Simulation summary

K₃BiTa₂O₉ in P3̄m1 was studied in r2SCAN, where its volume equals 13.2 Å³/atom.
Cs₅Au₄Cl in Immm was studied in r2SCAN, where its NN Cs–Cl separation equals 3.51 Å and its NN Cs–Au separation equals 3.61 Å.
Within r2SCAN, Ti₄Co₃Rh in R3̄m is found to have an unscreened free-electron (Drude) plasma energy of 3.78 eV, an energy of the lowest plasmon mode of 15.19 eV, a solar absorptance at zero transmittance of 47 %, a T_vis of a 10 nm film of 20 %, a hyperbolic spectral bandwidth Δ(ħω) of 0.00 eV and a mean imaginary part of the interband dielectric function from 800 to 2500 nm of 24.
Within r²SCAN+rVV10, ordered Cs₀.₅K₀.₅I₀.₅Br₀.₅ in R3m is found to have an electron density-of-states effective mass of 0.37 mₑ, an effective density of states at the conduction band edge at 300 K of 5.7e+18 cm⁻³, an energy separation between the two lowest conduction bands of 1.55 eV, a hole effective mass of 3.7 mₑ, a valence-band density-of-states effective mass of 5.8 mₑ and a valence band effective density of states Nv at 300 K of 3.5e+20 cm⁻³.